When Al2Y3Zn (P4/mmm) is calculated with r2SCAN meta-GGA, the magnitude of e²qQ/h at the Al site is 3.16 MHz and the max. NQR freq. (Al) is 0.949 MHz.